r2SCAN gives a Zn atom (bonded to 4 O; 2.55 Å from the defect) at interstitial H (charge -1; as a hydroxyl; nearest metals Zn at 2.4 Å, Zn at 2.5 Å, Zn at 2.5 Å, Zn at 2.6 Å and Ga at 2.8 Å) in amorphous gallium zinc oxide with an atomic Ga:Zn ratio of 1:5 (remark: not checked against measurements; a learned potential made the glass; metals trap two of the electrons, and in HSE06 such forms are almost never as stable as charge +1; includes a lasting rearrangement of the glass; without the cell's charged background, about 0.2 eV higher per unit of positive charge; with the core hole its sign may differ) an initial-state Zn 1s core-level binding energy shift relative to the Zn average in the defect-free film of 0.47 eV and a Zn 1s binding energy shift in the initial-state approximation, relative to the same atom without the defect of 0.20 eV.

r2SCAN predicts that a Zn atom (bonded to 4 O; 3.65 Å from the defect) (the lower in shift of 2 such) at interstitial H (charge +1; as a hydroxyl; nearest metals Ga at 2.4 Å, Zn at 2.4 Å, Ga at 3.0 Å, Zn at 3.1 Å and Zn at 3.5 Å) in amorphous gallium zinc oxide with an atomic Ga:Zn ratio of 1:1 (remark: not checked against measurements; a learned potential made the glass; without the cell's charged background, about 0.2 eV higher per unit of positive charge; with the core hole its sign may differ) has an initial-state Zn 1s core-level binding energy shift relative to the Zn average in the defect-free film of -0.41 eV and a Zn 1s binding energy shift in the initial-state approximation, relative to the same atom without the defect of 0.05 eV.

r2SCAN gives a Zn atom (bonded to 4 O; 3.86 Å from the defect) at an O vacancy (charge +2; the missing O was bonded to 1 In and 3 Zn; nearest metals Zn at 2.5 Å, In at 2.8 Å, Zn at 2.9 Å, Zn at 3.0 Å and Zn at 3.1 Å) in amorphous In-Zn oxide (In:Zn = 1:2) (remark: not checked against measurements; a learned potential made the glass; without the cell's charged background, about 0.2 eV higher per unit of positive charge; with the core hole its sign may differ) an initial-state Zn 1s core-level binding energy shift relative to the Zn average in the defect-free film of -0.06 eV and a Zn 1s binding energy shift in the initial-state approximation, relative to the same atom without the defect of 0.12 eV.

r2SCAN predicts that a Zn atom (bonded to 4 O; 3.89 Å from the defect) at interstitial H (charge -1; as H on metal; nearest metals Ga at 1.5 Å, Zn at 2.4 Å, Ga at 2.5 Å, Ga at 2.9 Å and Ga at 3.3 Å) in amorphous gallium zinc oxide with an atomic Ga:Zn ratio of 2:1 (remark: not checked against measurements; a learned potential made the glass; usually not the lowest form at this charge; without the cell's charged background, about 0.2 eV higher per unit of positive charge; with the core hole its sign may differ) has an initial-state Zn 1s core-level binding energy shift relative to the Zn average in the defect-free film of 0.11 eV and a Zn 1s binding energy shift in the initial-state approximation, relative to the same atom without the defect of 0.15 eV.

r2SCAN predicts that a Zn atom (bonded to 4 O; 3.65 Å from the defect) at an O vacancy holding one H (charge +1; as H on metal; the missing O was bonded to 3 In; nearest metals In at 1.7 Å, In at 2.0 Å, In at 3.3 Å, Zn at 3.5 Å and In at 3.6 Å) in amorphous indium zinc oxide with an atomic In:Zn ratio of 2:1 (remark: not checked against measurements; a learned potential made the glass; includes a lasting rearrangement of the glass; without the cell's charged background, about 0.2 eV higher per unit of positive charge; with the core hole its sign may differ) has an initial-state Zn 1s core-level binding energy shift relative to the Zn average in the defect-free film of -0.10 eV and a Zn 1s binding energy shift in the initial-state approximation, relative to the same atom without the defect of -0.07 eV.

r2SCAN gives a Zn atom (bonded to 4 O; 3.02 Å from the defect) at two interstitial H from a split H2 (charge 0; as one H on metal and a hydroxyl; the metals nearest to either H are Zn at 1.6 Å, Zn at 2.5 Å, In at 2.6 Å, In at 2.6 Å and In at 2.8 Å) in amorphous In-Ga-Zn oxide (In:Ga:Zn = 1:1:2) (remark: not checked against measurements; a learned potential made the glass; with the core hole its sign may differ) an initial-state Zn 1s core-level binding energy shift relative to the Zn average in the defect-free film of -0.09 eV and a Zn 1s binding energy shift in the initial-state approximation, relative to the same atom without the defect of -0.17 eV.